First-principles data

- titanium vanadium nitride Ti3VN4 in #65: PET-OMAD-S (machine-learned potential) mean atomic volume 9 Å³/atom